First-principles data

compound; space group; system; functional; remark; result
the aqueous oxidation of the Cd-Te bond of Cd(OH)(H2O)2-TeH (a cluster model of CdTe) by Br2; -; 3 further explicit waters, etchant at 1 mol/L, multistep oxidation; PBE0-D3(BJ)/SMD//B3LYP-D4; "this method missed its lab check; a structure keeps a stray imaginary mode; includes the metal's uptake of water; the metal may hold too few waters"; "ΔG of the reactant complex vs. separated reactants (25 °C) -2.4 kJ/mol; free energy of the first intermediate with respect to the isolated reactants, bond intact and no new non-aqua group on the metal, 25 °C -105.2 kJ/mol; Gibbs energy of the second intermediate relative to the separated reactants, with the bond intact and no new group other than water on the metal after the oxidant has split, 25 °C -122.6 kJ/mol; Gibbs energy of the third intermediate relative to the separated reactants (with the bond whole and no new group other than water on the metal after the oxidant has split, 25 °C) -173.0 kJ/mol; product-complex free energy at 25 °C, referenced to the free reactants -199.3 kJ/mol"
Si0.5Ge0.5(100), with OH on each dimer's Si and H on its Ge, on alternate sides of the row; -; "C atom (in C11H24N3Zr; bonded to H, 2 C and Zr; one of 5 alike) of reacted ZrCp(NMe2)3 (turned into C11H24N3Zr (with H from the slab, on O)), coverage 0.82 per nm²"; PBEsol ΔSCF on r2SCAN+rVV10 geometries; "its lab check passed, but had no case like this; one random arrangement of the alloy; other products may be lower"; C 1s binding energy (referenced to the vacuum level of the adsorbate-free surface, calibrated to one measured line) 289.33 eV
reaction 2 Ni(iPr-amd)2(g) + 7/2 [AlCl3]2(g) + 13/2 H2(g) → Ni2Al3(s) + 4 Al(iPr-amd)Cl2(g) + 13 HCl(g); -; iPr-amd: N,N'-diisopropylacetamidinate; rev-vdW-DF2; this method missed its lab check, putting depositions too far uphill; "electronic energy of reaction 4.41 eV; ΔG_rxn (200 °C, each gas at 1 bar) 0.58 eV; ΔG_rxn (300 °C, each gas at 1 bar) -0.20 eV; ΔG_rxn (400 °C, each gas at 1 bar) -0.98 eV"
rutile GeO₂(110) fluorinated to 5.6 terminal F and 5.6 bridging F per nm²; -; etch step *GeF2 + *O + HF(g) + HF(g) → *GeF2-F + *O-H + HF(g) (HF splitting its H-F bond over GeF2 and O, with a second HF as the proton's relay), one Ge whose initial neighbour distances are O 1.84, O 1.84, O 1.86, O 1.86, F 1.92, F 1.92 Å, in a 1.07 nm² cell; RPBE//r2SCAN+rVV10; "not checked against measurements; sensitive to the slab's thickness"; "activation energy E_a with respect to the adsorbed reactant state 2.61 eV; relative TS energy (separated reactants = 0) 2.35 eV"
InGaZnO₄; No. 10; N_O-N_O pair, Ga and Zn ordered in rows, charge -1, spin 1/2, on the O site with 2 Ga and 2 Zn at a mean 2.03 Å and the O site with 2 Ga and 2 Zn at a mean 2.03 Å, about C1 symmetry, nucleus: In with 6 O at 2.15 to 2.22 Å, 3.23 Å from the atom with the most spin; PBEsol on HSE06 geometries; -; "C_Q(¹¹⁵In) 148 MHz; net unpaired spin inside the atomic Voronoi polyhedron -0.001 electrons"
baddeleyite-type HfO₂; -; Hᵢ-W_Hf pair, charge -1, spin 1, about C1 symmetry, nucleus: O with 2 Hf at 2.04 to 2.06 Å and 1 W at 2.18 Å, 2.18 Å from the atom with the most spin; hybrid DFT (HSE06); the sign means little, as η is near 1; "nuclear quadrupole coupling constant of ¹⁷O 1.73 MHz; quadrupole asymmetry parameter 0.99"
amorphous Ga-Zn oxide (Ga:Zn = 1:2); -; "Zn atom (bonded to 3 O; to 4 O without the defect; 3.34 Å from the defect) at an O vacancy holding two H (charge +2; as one H on metal and a hydroxyl; the missing O was bonded to 2 Ga and 1 Zn; nearest metals Ga at 1.9 Å, Ga at 1.9 Å, Ga at 2.9 Å, Zn at 3.0 Å and Zn at 3.3 Å)"; LAK on r2SCAN geometries; "such values missed their lab check; a learned potential made the glass"; ⁶⁷Zn C_Q 52.6 MHz
TiSi₂O₆ in non-crystalline form; -; one Ne atom, guest stationary in the most stable position of one cell, its centre 3.02 Å from the nearest atom of the empty glass, nearest guest–host pair Ne–O at 3.02 Å; r2SCAN+rVV10; a learned potential made the glass; "rigid-host harmonic ω_max of the guest 70 cm⁻¹; 2nd highest harmonic eigenfrequency of the guest with the glass immobilised 50 cm⁻¹; 3rd highest harmonic vibrational wavenumber of the guest in the rigid glass 30 cm⁻¹"
HfZrO₄; No. 7; V_O-V_O pair, O site with Hf×2, Zr×1 at ⟨d⟩ = 2.11 Å plus O site with Hf×2, Zr×2 at ⟨d⟩ = 2.19 Å, spin moment 0 μB at q = +2, 1 μB at q = +1; DFT (r2SCAN); "a lower electronic state was found; the host also self-traps holes; such energies were too low in their lab check"; "vertical transition energy for radiative hole capture, initial charge state +1 1.92 eV; vertical photoionisation energy for hole release from charge state +2 4.15 eV"
clean Rh(111); -; C atom (bonded to 3 H and C) of intact adsorbed Pt(MeCp)Me3, at a coverage of 1.01/nm²; PBEsol ΔSCF on r2SCAN+rVV10 geometries; "not checked against measurements; partly dissociated, with a bond stretched by over 18%"; core-level C 1s binding-energy shift (relative to C bonded to 3 H and C in gaseous Pt(MeCp)Me3, after adding the adsorbate-free surface's work function) -1.55 eV
N substituting for O, with H added, near the a-Al₂O₃/a-InGaZnO₄ interface; -; a-InGaZnO₄ side of interface 1, d = 2.5 Å; HISS; "one site in one model; a metastable level in HSE06; the glass itself may hold the carrier; the passivant doesn't stay bonded at the defect; includes a wider rearrangement of the stack; an unsure charge correction; the same calculation in HSE06 missed its lab check"; thermodynamic charge-state transition energy (+5/+4) measured from the valence band top of amorphous InGaZnO₄ 3.50 eV
Al(C5H5)Cl2* → AlCl₂* + C5H5* over Al/Rh-terminated RhAl(110); -; -; harmonic transition-state theory on rev-vdW-DF2; "this method missed its lab check on barriers; an adsorbate's ring lies on the surface, and has nearly left its metal"; "log10 of the forward rate constant in s⁻¹ at 200 °C 9.9; log10 of the forward rate constant in s⁻¹ at 300 °C 10.5; log10 of the forward rate constant in s⁻¹ at 400 °C 10.9"
Ru(0001) with a quarter monolayer of atomic oxygen adsorbed at hcp hollows in a (2×2) arrangement; -; "C atom (bonded to H and 2 C; one of 5 alike) of intact adsorbed (benzene)(1,3-cyclohexadiene)ruthenium, at a coverage of 0.99/nm²"; PBEsol ΔSCF on r2SCAN+rVV10 geometries; "not checked against measurements; partly dissociated, with a bond stretched by over 18%; at best metastable, as a reacted form is lower"; core-level C 1s binding-energy shift (relative to C bonded to H, 2 C and Ru in gaseous Ru(C6H6)(chd), a mean over 6 such atoms, after adding the adsorbate-free surface's work function) -1.05 eV
hydroxylated α-cristobalite SiO₂(101) (single silanols, 4.9 OH/nm²); -; band of the O-H stretch of weakly hydrogen-bonded OH bonded to Si (one mode per cell) at the reacting site after the step O-H* + Hf(OiPr)4 → O-Hf(OiPr)3* + iPrOH, A_cell = 1.6 nm²; DFT-PBEsol; "such values missed their lab check in r2SCAN+rVV10; another conformer than in r2SCAN+rVV10; the product may have lower forms"; harmonic vibrational frequency 3509 cm⁻¹
P at the coincidence interface of Ir(111) with N-terminated wurtzite AlN(000-1); -; one solute atom per 0.77 nm², matched at 4:3 surface cells, rotated by 30°, AlN strained by 1% and 1%; DFT (r2SCAN); "this method missed its lab check; an idealized interface, with no sites tried inside the AlN; the fracture surfaces are metastable; includes a transfer of charge that parted faces wouldn't have"; "Rice-Wang strengthening energy per solute atom (positive = strengthening, negative = embrittling), solute remaining on the AlN surface -1.38 eV; change in work of separation per unit area, solute on the AlN fracture surface -0.29 J/m²"
O vacancy with one H inside, in amorphous InWO (cation ratio In:W = 5:1); -; In–H configuration (1.75 Å), 2.51 Å between H and the closest O, charge state q = -1; DFT (r2SCAN); "a learned potential made the glass; this method's wavenumbers just missed their lab check"; "highest harmonic wavenumber of H 1691 cm⁻¹; Bader net charge on hydrogen -0.41 e"